When Cd2HgSeTe2 in Imm2 is calculated with r2SCAN+SOC, the density of states within about 0.2 eV of the Fermi level is 0.405 states/eV per atom.
We ran DFT (PBEsol) on Ru3 Ta2 in C2/m, no. 12 and found that its density of states within about 0.2 eV of the Fermi level is 0.957 states/eV per atom.
When O1 Sc3 in P63/mcm, no. 193 is calculated with TM, the density of states within about 0.2 eV of the Fermi level is 0.974 states/eV per atom.
We ran OFR2 on Zr3TiAs4 in P3m1 (at 2.5 GPa) and found that its density of states within about 0.2 eV of the Fermi level is 0.362 states/eV per atom.